First-principles data

## Ni1 Si1 Zn2 [No. 119], on the lattice of NiCu2Si
vdW-DF-cx results
density of electronic states g(E) within roughly 0.2 eV on either side of the Fermi level: 0.436 states/eV per atom
average v_F: 5.614 10⁵ m/s
maximum site-projected spin moment: 0.000 μB